optB88-vdW//rev-vdW-DF2 run on an adlayer of CH3 on Ir(100), 1.19 nm² cell (remark: a forced packing, past saturation) finished: E_ads per adsorbate at 10.9 nm⁻² (average, negative = bound) = -1.88 eV, E_ads per adsorbate at 11.8 nm⁻² (average, negative = bound) = -1.68 eV
optB88-vdW//rev-vdW-DF2 run on Rh(100) slab with an AlCl adsorbate layer, simulation cell of 1.16 nm² in the surface plane (remark: not checked against measurements) finished: E_ads per adsorbate at 0.9 nm⁻² (average, negative = bound) = -3.72 eV, E_ads per adsorbate at 6.9 nm⁻² (average, negative = bound) = -3.88 eV, E_ads per adsorbate at 8.6 nm⁻² (average, negative = bound) = -3.74 eV, E_ads per adsorbate at 10.3 nm⁻² (average, negative = bound) = -3.56 eV, E_ads per adsorbate at 11.2 nm⁻² (average, negative = bound) = -3.33 eV